Simulation summary

formula, symmetry, system, theory, remark, result
bixbyite In₂O₃, -, "vacancy-assisted diffusion of substitutional scandium on indium sites, charge state -3", DFT (r2SCAN), this method missed its lab check, activation energy for 3D migration 2.23 eV
rutile SnO₂, "P4₂/mnm, no. 136", defect pair of a substitutional antimony impurity at the tin site and a tin vacancy defect, PBE0, the host may rearrange around Sb_Sn–v_Sn(0); Sb_Sn–v_Sn can rearrange into a lower defect, charge-state transition level (0/2−) referenced to the VBM 2.33 eV
beta-Si₃N₄, -, defect pair of a substitutional magnesium impurity at the silicon site and oxygen in an interstitial position, hybrid DFT (HSE06), the host may rearrange around Mg_Si–O_i(-4); Mg_Si–O_i(-4) may not be converged; Mg_Si–O_i can rearrange into a lower defect, net spin moment at charge -4 0 Bohr magnetons
Ca5 Ge3 O11, "P1̄, no. 2", "germanium on the calcium site, site 2i at 0.29 0.7 0.0, in the growth that favours it most", r2SCAN with HSE06 band edges, further charges may be stable, E_form (EF at midgap) 0.91 eV
(110) La1 Pd1 surface, "Cmcm, no. 63", "La-terminated, with Pd beneath", DFT (r2SCAN), -, vertical relaxation of surface lanthanum (negative towards the centre of the slab) -0.16 Å
scheelite SrWO₄, -, tungsten self-interstitial, hybrid DFT (HSE06), -, charge-state transition level (1+/0) referenced to the VBM 4.12 eV; charge-state transition level (1+/0) under the CBM 1.93 eV
(130) Cu1 K1 S4 Y2 surface, "Cmcm, no. 63", "terminated by half a plane of Cu, with K beneath", DFT (r2SCAN), -, computed surface electronic gap 1.19 eV
Bi1 Ca2 N1 Sr1, "P4/mmm, no. 123", "substitutional lanthanum impurity at the calcium site, in the growth that favours it most", r2SCAN+rVV10 with HSE06 band edges, -, E_form (EF at midgap) -0.17 eV
K2NiF4-type Sr₂HfO₄, -, "substitutional lithium impurity at the strontium site, in the growth that favours it most", r2SCAN with HSE06 band edges, "The perfect crystal gains by a distortion that a defect or a carrier set off in another calculation, so it is probably unstable at 0 K, and these numbers are for the undistorted form", E_form at the VBM (q = +1) 1.24 eV; E_form at the VBM (q = 0) 1.78 eV; E_form at the VBM (q = -1) 2.92 eV
diamond cubic Si, "Fd3̄m, no. 227", boron–vacancy pair, DFT (r2SCAN), -, charge-state transition level (1+/0) referenced to the VBM 0.09 eV; charge-state transition level (0/1−) referenced to the VBM 0.51 eV
2H-AlN, -, defect pair of a substitutional hafnium impurity at the aluminum site and a nitrogen vacancy defect, hybrid DFT (HSE06), shallow levels aren't counted, highest stable charge state 3 e; minimum stable defect charge q -2 e
LaV3O9, P21/m, "Mo on V's site, site 4f at 0.44 0.57 0.3", r2SCAN with HSE06 band edges, -, FWHM at 300 K of the luminescence from hole capture by a centre of charge 0 0.53 eV